First-principles data

According to r2SCAN on HSE06 geometries, a nearest-neighbor Ca<sub>Al</sub>–N<sub>O</sub> pair in alpha-Al<sub>2</sub>O<sub>3</sub> (charge +1, spin 1/2, about C1 symmetry, nucleus: Al with 6 O at 1.83 to 2.01 Å, 2.63 Å from the atom with the most spin) (remark: this charge is never the stable one) has a ²⁷Al C<sub>Q</sub> of 1.65 MHz and a spin-up minus spin-down electron count in the atom's Voronoi cell of 0.005 electrons.
According to PBEsol on HSE06 geometries, a nearest-neighbor Li<sub>Al</sub>–S<sub>N</sub> pair in wurtzite AlN (charge 0, spin 1/2, about Cs symmetry, nucleus: Al with 4 N at 1.89 to 1.90 Å, 2.82 Å from the atom with the most spin) has a ²⁷Al C<sub>Q</sub> of 1.77 MHz and a spin-up minus spin-down electron count in the atom's Voronoi cell of -0.001 electrons.